First-principles data

Formula  Functional  Result
bcc W(110) grown on rhombohedral Al2O3(0001), coincidence cell 3  r2SCAN+rVV10  shortest interfacial contact distance 2.48 Å; interface dipole barrier 0.882 eV
P42/mnm MoO2(001) on Fm-3m MgO(100)  r2SCAN+rVV10  shortest interfacial contact distance 2.05 Å; interface dipole barrier 0.934 eV
cubic C(110) grown on Cs2O(0001)  r2SCAN+rVV10  shortest interfacial contact distance 3.36 Å
NiAl(110) grown on SrHfO3(010), coincidence cell 3  r2SCAN+rVV10  shortest interfacial contact distance 1.91 Å; interface dipole barrier 3.90 eV
MoSi2(101) grown on AlN(0001)B, coincidence cell 3  r2SCAN+rVV10  shortest interfacial contact distance 1.80 Å
P63/mcm Nb5N6(10-10) on Fm-3m PbTe(100)  r2SCAN+rVV10  shortest interfacial contact distance 2.59 Å; interface dipole barrier -0.238 eV
Cs(110) grown on B6P(10-11)  r2SCAN+rVV10  shortest interfacial contact distance 3.36 Å; interface dipole barrier -3.70 eV
Mo(100) grown on ZrSiO4(100), coincidence cell 2  r2SCAN+rVV10  shortest interfacial contact distance 2.07 Å; interface dipole barrier -0.0458 eV
P-6m2 TaN(10-10) on F-43m ZnTe(110)  r2SCAN+rVV10  shortest interfacial contact distance 2.07 Å; interface dipole barrier 0.342 eV
Ti3InN(100) grown on BaZrO3(100)  r2SCAN+rVV10  shortest interfacial contact distance 2.07 Å; interface dipole barrier 1.14 eV
YNi2(100) grown on cubic C(100), coincidence cell 2  r2SCAN+rVV10  shortest interfacial contact distance 2.07 Å; interface dipole barrier -2.45 eV
SrSn2As2(0001) grown on ScF3(110)  r2SCAN+rVV10  shortest interfacial contact distance 2.84 Å; interface dipole barrier -1.23 eV